Simulation summary

According to r2SCAN on r2SCAN+rVV10 geometries, a surface Pd atom (bonded to 9 Pd, and to Hf of the adsorbate; level with the adsorbate-free surface's top heavy atom; one of 2 alike) beside intact adsorbed Hf(NMe2)4 on bare Pd(111) (coverage 0.95 per nm²) has a net Bader charge of the palladium atom in the ground state of -0.24 e and a Pd Bader charge (core-hole state, incl. hole charge) of 0.00 e.